Computed values

Crystal; Symmetry; Method; Remark; Result
Ag2Zn3Sr; P6/mmm; SevenNet-0 (machine-learned potential); -; "G_VRH 15.12 GPa; E_Hill 41.51 GPa; elastic stiffness coefficient c11 68.29 GPa; elastic stiffness coefficient c12 38.42 GPa; elastic stiffness coefficient c13 47.54 GPa; elastic stiffness coefficient c33 99.40 GPa"
PbZn2SrTeSe3; Pm; PBEsol; -; "G_VRH 18.07 GPa; E_Hill 47.60 GPa; ν_VRH 0.317; longitudinal acoustic velocity (polycrystalline average) 3.390 km s⁻¹; polycrystalline transverse sound velocity 1.755 km s⁻¹"
NaKCs4At6; C2/m; PBEsol; -; "G_VRH 4.41 GPa; E_Hill 11.55 GPa; maximum zone-centre vibrational frequency of the computational cell 111.9 cm^-1; energy relative to the composition-weighted average of Cs2KAt3 and Cs2NaAt3 in their P-3m1 forms 1.769 meV atom⁻¹; ν_VRH 0.310; longitudinal acoustic velocity (polycrystalline average) 1.811 km s⁻¹"
Sn2SiN4; P21/m; PET-MAD-S 1.6 (machine-learned potential); -; "G_VRH 47.28 GPa; E_Hill 128.9 GPa; maximum zone-centre vibrational frequency of the computational cell 954.7 cm^-1; energy relative to the composition-weighted average of Si3N4 and Sn3N4 in their P63/m forms 90.97 meV atom⁻¹; ν_VRH 0.364; Vickers hardness H_V from an empirical formula 7.139 GPa"
LaSb2O4Cl; P4/mmm; PET-OMat-S+D3(BJ) (machine-learned potential); -; "G_VRH 30.47 GPa; E_Hill 80.11 GPa; elastic stiffness coefficient c11 168.1 GPa; elastic stiffness coefficient c12 78.58 GPa; elastic stiffness coefficient c13 28.91 GPa; elastic stiffness coefficient c33 90.57 GPa"
ZnPb3SeTe3; Amm2; PET-OMAD-S (machine-learned potential); -; "G_VRH 16.43 GPa; E_Hill 41.87 GPa; ν_VRH 0.274; longitudinal acoustic velocity (polycrystalline average) 2.636 km s⁻¹; polycrystalline transverse sound velocity 1.471 km s⁻¹; Debye temperature Θ_D from the average sound velocity 154.6 K"
AgMo4; I4/m; PET-OMat-S (machine-learned potential); -; "G_VRH 65.04 GPa; E_Hill 176.0 GPa; elastic stiffness coefficient c11 275.5 GPa; elastic stiffness coefficient c12 141.0 GPa; elastic stiffness coefficient c13 163.0 GPa; elastic stiffness coefficient c33 326.4 GPa"
Pt3PdTi4Ge4; P-43m; PET-OMat-S (machine-learned potential); -; "G_VRH 55.78 GPa; E_Hill 148.9 GPa; maximum zone-centre vibrational frequency of the computational cell 279.9 cm^-1; energy relative to the composition-weighted average of TiPtGe and TiPdGe in their F-43m forms 0.569 meV atom⁻¹; ν_VRH 0.335; longitudinal acoustic velocity (polycrystalline average) 4.971 km s⁻¹"
SrAs2Se2S2; P1; PET-OMAD-S (machine-learned potential); -; "G_VRH 9.01 GPa; E_Hill 23.81 GPa; maximum zone-centre vibrational frequency of the computational cell 357.8 cm^-1; energy relative to the composition-weighted average of SrAs2S4 and SrAs2Se4 in their P1 forms -3.842 meV atom⁻¹; ν_VRH 0.322; longitudinal acoustic velocity (polycrystalline average) 2.893 km s⁻¹"
ZnMgCdS3; Cc; PET-OMAD-S (machine-learned potential); -; "G_VRH 21.14 GPa; E_Hill 57.06 GPa; maximum zone-centre vibrational frequency of the computational cell 345.5 cm^-1; energy relative to the composition-weighted average of CdZn2S3 and CdMg2S3 in their Cc forms 2.998 meV atom⁻¹; ν_VRH 0.349; longitudinal acoustic velocity (polycrystalline average) 4.937 km s⁻¹"
NiRh2AlC; P4/mmm; MACE-MPA-0 (machine-learned potential); -; "G_VRH 74.97 GPa; E_Hill 201.1 GPa; elastic stiffness coefficient c11 351.6 GPa; elastic stiffness coefficient c12 145.5 GPa; elastic stiffness coefficient c13 133.9 GPa; elastic stiffness coefficient c33 372.0 GPa"
Sn2GeSiO8; C2/m; PET-OMAD-S (machine-learned potential); -; "G_VRH 114.2 GPa; E_Hill 292.0 GPa; ν_VRH 0.279; longitudinal acoustic velocity (polycrystalline average) 7.722 km s⁻¹; polycrystalline transverse sound velocity 4.279 km s⁻¹; Debye temperature Θ_D from the average sound velocity 651.3 K"
AlIn3N2Sb2; Pm; MACE-MPA-0 (machine-learned potential); -; "G_VRH 19.32 GPa; E_Hill 52.13 GPa; maximum zone-centre vibrational frequency of the computational cell 640.8 cm^-1; ν_VRH 0.349; longitudinal acoustic velocity (polycrystalline average) 3.640 km s⁻¹; polycrystalline transverse sound velocity 1.752 km s⁻¹"
GaLa3O; P4/mmm; MACE-MPA-0 (machine-learned potential); doubtful: it relaxed to a cell whose proportions differ from the given one's by over 8%; "G_VRH 21.78 GPa; E_Hill 58.20 GPa; elastic stiffness coefficient c11 84.14 GPa; elastic stiffness coefficient c12 40.42 GPa; elastic stiffness coefficient c13 52.83 GPa; elastic stiffness coefficient c33 72.68 GPa"
Y2BiSbTe6; Pm; SevenNet-0 (machine-learned potential); -; "G_VRH 11.24 GPa; E_Hill 30.60 GPa; ν_VRH 0.361; longitudinal acoustic velocity (polycrystalline average) 2.855 km s⁻¹; polycrystalline transverse sound velocity 1.331 km s⁻¹; Debye temperature Θ_D from the average sound velocity 138.6 K"
Ti2ZrN; Cmmm; SevenNet-l3i5 (machine-learned potential); -; "G_VRH 44.42 GPa; E_Hill 118.0 GPa; ν_VRH 0.329; longitudinal acoustic velocity (polycrystalline average) 5.643 km s⁻¹; polycrystalline transverse sound velocity 2.852 km s⁻¹; Debye temperature Θ_D from the average sound velocity 383.6 K"
ordered Pd3Te0.5Se1.5; R3; PET-OMat-S (machine-learned potential); -; "G_VRH 26.48 GPa; E_Hill 72.02 GPa; maximum zone-centre vibrational frequency of the computational cell 198.9 cm^-1; energy relative to the composition-weighted average of Pd3Te2 and Pd3Se2 in their R32 forms 1.830 meV atom⁻¹; ν_VRH 0.360; longitudinal acoustic velocity (polycrystalline average) 3.812 km s⁻¹"
CoW2Ta2; I4/mmm; PET-OMat-S (machine-learned potential); not the ground state; "G_VRH 77.76 GPa; E_Hill 210.1 GPa; elastic stiffness coefficient c11 345.4 GPa; elastic stiffness coefficient c12 193.0 GPa; elastic stiffness coefficient c13 174.3 GPa; elastic stiffness coefficient c33 337.4 GPa"
PdCuO2; C2/m; MACE-MPA-0 (machine-learned potential); -; "G_VRH 25.45 GPa; E_Hill 68.25 GPa; ν_VRH 0.341; longitudinal acoustic velocity (polycrystalline average) 4.131 km s⁻¹; polycrystalline transverse sound velocity 2.030 km s⁻¹; Debye temperature Θ_D from the average sound velocity 284.5 K"
GaNi2IrB; P4/mmm; PET-OMat-S (machine-learned potential); -; "G_VRH 50.47 GPa; E_Hill 139.3 GPa; elastic stiffness coefficient c11 336.6 GPa; elastic stiffness coefficient c12 115.5 GPa; elastic stiffness coefficient c13 101.2 GPa; elastic stiffness coefficient c33 447.6 GPa"
V2BiYO8; I-4m2; PBEsol; -; "G_VRH 43.29 GPa; E_Hill 116.8 GPa; maximum zone-centre vibrational frequency of the computational cell 877.9 cm^-1; energy relative to the composition-weighted average of BiVO4 and YVO4 in their I41/amd forms 5.322 meV atom⁻¹; ν_VRH 0.349; longitudinal acoustic velocity (polycrystalline average) 5.924 km s⁻¹"
MgCd2InPd6Si2; R3m; PET-OMat-S (machine-learned potential); -; "G_VRH 43.32 GPa; E_Hill 116.2 GPa; elastic stiffness coefficient c11 180.9 GPa; elastic stiffness coefficient c12 90.10 GPa; elastic stiffness coefficient c13 84.74 GPa; elastic stiffness coefficient c33 224.9 GPa"
SnInAu; P4/nmm; PET-OMAD-S (machine-learned potential); -; "G_VRH 14.18 GPa; E_Hill 39.71 GPa; elastic stiffness coefficient c11 71.71 GPa; elastic stiffness coefficient c12 61.17 GPa; elastic stiffness coefficient c13 56.99 GPa; elastic stiffness coefficient c33 116.1 GPa"
Rh6NbHf; P4/mmm; PET-OMat-S (machine-learned potential); -; "G_VRH 129.5 GPa; E_Hill 327.0 GPa; elastic stiffness coefficient c11 422.1 GPa; elastic stiffness coefficient c12 94.59 GPa; elastic stiffness coefficient c13 168.1 GPa; elastic stiffness coefficient c33 354.8 GPa"
In2CS; P-4m2; PET-OMAD-S+D3(BJ) (machine-learned potential); -; "G_VRH 34.45 GPa; E_Hill 91.17 GPa; elastic stiffness coefficient c11 161.4 GPa; elastic stiffness coefficient c12 29.24 GPa; elastic stiffness coefficient c13 65.44 GPa; elastic stiffness coefficient c33 129.7 GPa"
Sn4BN3; Pm-3m; PET-OMAD-S (machine-learned potential); -; "G_VRH 92.12 GPa; E_Hill 232.6 GPa; elastic stiffness coefficient c11 263.8 GPa; elastic stiffness coefficient c12 112.8 GPa; elastic stiffness coefficient c44 105.2 GPa; ν_VRH 0.262"
YBaNO; P4/mmm; PBEsol; -; "G_VRH 65.05 GPa; E_Hill 162.8 GPa; elastic stiffness coefficient c11 226.8 GPa; elastic stiffness coefficient c12 89.48 GPa; elastic stiffness coefficient c13 56.49 GPa; elastic stiffness coefficient c33 152.3 GPa"
Mn3ZnTe4; R3m; SevenNet-0 (machine-learned potential); not the ground state; "G_VRH 8.80 GPa; E_Hill 24.56 GPa; elastic stiffness coefficient c11 58.49 GPa; elastic stiffness coefficient c12 34.42 GPa; elastic stiffness coefficient c13 29.90 GPa; elastic stiffness coefficient c33 51.45 GPa"
NiRhCa2Ge2; P-4m2; PET-OMat-S (machine-learned potential); -; "G_VRH 29.68 GPa; E_Hill 76.19 GPa; elastic stiffness coefficient c11 101.7 GPa; elastic stiffness coefficient c12 29.41 GPa; elastic stiffness coefficient c13 49.18 GPa; elastic stiffness coefficient c33 70.52 GPa"
MgPb3S2Se2; R3m; PET-OMat-S (machine-learned potential); -; "G_VRH 25.32 GPa; E_Hill 64.90 GPa; elastic stiffness coefficient c11 76.24 GPa; elastic stiffness coefficient c12 33.69 GPa; elastic stiffness coefficient c13 36.94 GPa; elastic stiffness coefficient c33 78.68 GPa"
Ga5N2P3; R3m; PET-MAD-S 1.6+D3(BJ) (machine-learned potential); -; "G_VRH 64.16 GPa; E_Hill 161.8 GPa; elastic stiffness coefficient c11 199.8 GPa; elastic stiffness coefficient c12 67.03 GPa; elastic stiffness coefficient c13 58.87 GPa; elastic stiffness coefficient c33 248.3 GPa"
Ga2AlZn9; P-1; PET-OMat-S (machine-learned potential); doubtful: it relaxed to a cell whose proportions differ from the given one's by over 8%; "G_VRH 10.96 GPa; E_Hill 30.52 GPa; maximum zone-centre vibrational frequency of the computational cell 282.8 cm^-1; energy relative to the composition-weighted average of Zn3Al and Zn3Ga in their C2/m forms 0.390 meV atom⁻¹; ν_VRH 0.392; longitudinal acoustic velocity (polycrystalline average) 3.086 km s⁻¹"